Simulation summary

| Formula | Symmetry | Theory | Formation energy [eV/atom] |
|---|---|---|---|
| tetragonal Si4V5 | P4_12_12 | DFT-PBEsol | -0.54 |
| orthorhombic Cs12F28FeIr3 | Immm | DFT-r2SCAN | -2.58 |
| zeta′-Ag2Ga | - | r2SCAN+rVV10 | -0.02 |
| tetragonal Al2CoMn | P4/mmm | DFT-r2SCAN | -0.41 |
| MgZrMo3O12 | Pna21 | DFT-HSE06 | -2.39 |
| Ti2CSb | P63/mmc | DFT-PBEsol | -0.77 |
| monoclinic SbSeTe | C2/m | optB86b-vdW | -0.12 |
| monoclinic CdMgS4Zn2 | Pc | r2SCAN+rVV10 | -1.09 |
| cubic Al2CV3 | P4_132 | DFT-r2SCAN | -0.47 |
| rhombohedral NaO6RuSr3 | R-3c | DFT-r2SCAN | -2.44 |
| triclinic C16CrTa8Zr7 | P-1 | DFT-r2SCAN | -0.81 |
| InSi2Bi | I-42d | r2SCAN+rVV10 | 0.34 |